Simulation summary

At the hybrid DFT (HSE06) level, monoclinic VRbCl₆ (C2/m) shows a theoretical E_g^dir of 1.80 eV and a theoretical band gap in the presence of spin-orbit coupling of 1.75 eV.

At the hybrid DFT (HSE06) level, orthorhombic C₅H₉NO₂ (P2₁2₁2₁) shows a theoretical E_g^dir of 6.52 eV and a theoretical band gap in the presence of spin-orbit coupling of 6.37 eV.

As measured, CdSiP2 (I-42d) has a smallest direct gap of 2.75 eV (chalcopyrite, 300 K, electroreflectance) and a band gap of 2.2 eV (chalcopyrite, 298 K). At the GW (G0W0@r2SCAN) level, CdSiP2 (I-42d) shows a theoretical E_g^dir of 2.17 eV, a quasiparticle weight at the valence band maximum of 0.77, a Z factor at the conduction band edge of 0.80, a theoretical band gap in the presence of spin-orbit coupling of 2.17 eV and a theoretical E_g^dir (with SOC) of 2.17 eV.

At the hybrid DFT (HSE06) level, Ti3TaO8 (P1) shows a theoretical E_g^dir of 1.50 eV and a theoretical band gap in the presence of spin-orbit coupling of 1.48 eV.